Simulation summary

Within PBEsol, Ce-substituted ZrO2 with the tetragonal P42/nmc structure and an Ce cation fraction of 12.5% (stress-free, one quasi-random Zr28Ce4O64 cell) (remark: the same calculation in r2SCAN+rVV10 missed its lab check) is found to have a total energy relative to the ferroelectric orthorhombic phase (Pca21) of 4.1 meV per formula unit. monoclinic (P21/c) ZrO2 with Ce on 9.38% of the cation sites (stress-free, one quasi-random Zr29Ce3O64 cell) was studied in r2SCAN+rVV10 (remark: not checked against measurements), where its total energy relative to the ferroelectric orthorhombic phase (Pca21) equals -13.4 meV per formula unit.